DFT results

SrAg2NpBr8 (P-1) | r2SCAN+U | largest local spin moment inside an integration sphere 3.00 Bohr magnetons
K2UZr2Se6 (C2/m) | r2SCAN+rVV10 | largest local spin moment inside an integration sphere 2.42 Bohr magnetons
Gd3MnGaS7 (P63) | r2SCAN meta-GGA | largest local spin moment inside an integration sphere 6.98 Bohr magnetons | E(best non-AM order) − E(best AM order) -0.5 meV per magnetic atom
strontium chromium iridium phosphide (SrCrIrP₂) (I4̄m2) | r2SCAN meta-GGA | largest local spin moment inside an integration sphere 2.42 Bohr magnetons
NH₄WCl₆ (C2/c) | r2SCAN+U+rVV10 | largest local spin moment inside an integration sphere 0.64 Bohr magnetons | average spin splitting in the highest 1 eV of occupied states 0.047 eV | avg. spin splitting (CBM to CBM + 1 eV) 0.035 eV
vanadium gallium nitride (V₂GaN) (P6₃/mmc) | r2SCAN meta-GGA | largest local spin moment inside an integration sphere 0.81 Bohr magnetons
manganese iron germanide (Mn₂FeGe) (F4̄3m) | r2SCAN meta-GGA | largest local spin moment inside an integration sphere 3.26 Bohr magnetons
Fe-Mo-Al compound Fe₂MoAl (Fm3̄m) | r2SCAN meta-GGA | largest local spin moment inside an integration sphere 2.23 Bohr magnetons